{"compound": "Ni₄CaGeP₂", "space_group": "P4/mmm, no. 123", "method": "PET-OMat-S (machine-learned potential)", "E_form [eV/atom]": -0.62}
{"compound": "InAgAu₂Pd", "space_group": "P3m1, no. 156", "method": "HSE", "softest optical mode frequency at q = 0 (negative if unstable) [cm⁻¹]": 62.90}
{"compound": "SnAlBa", "space_group": "P-6m2, no. 187", "method": "RPA@r2SCAN", "E_form [eV/atom]": -0.57}
{"compound": "ordered Sn₀.₇₅Si₀.₂₅O₂", "space_group": "P3, no. 143", "method": "HSE", "calculated density [g/cm³]": 3.236, "average nearest-neighbor distance [angstrom]": 1.790, "unit-cell parameter a [angstrom]": 5.550, "c-axis lattice parameter [angstrom]": 9.852, "average distance between Si and its 4 nearest neighbours [angstrom]": 1.618, "average distance between Sn and its 4 nearest neighbours [angstrom]": 1.921}
{"compound": "TlHPbF₆", "space_group": "P1, no. 1", "method": "GGA-PBEsol", "G_VRH [GPa]": 7.69, "modulus of elasticity (Hill average) [GPa]": 19.98, "VRH Poisson's ratio": 0.298, "isotropic aggregate V_P [km s⁻¹]": 2.143, "polycrystalline shear wave velocity [km s⁻¹]": 1.149}
{"compound": "Cu₂Ta", "space_group": "I4/mmm, no. 139", "method": "BEEF-vdW", "E_form [eV/atom]": 0.13}
{"compound": "GaTaSeCl₄", "space_group": "C2, no. 5", "method": "r²SCAN", "E_form [eV/atom]": -1.18}
{"compound": "Au₂Sr₂PSb", "space_group": "Amm2, no. 38", "method": "rev-vdW-DF2", "calculated bandgap energy [eV]": 0.00}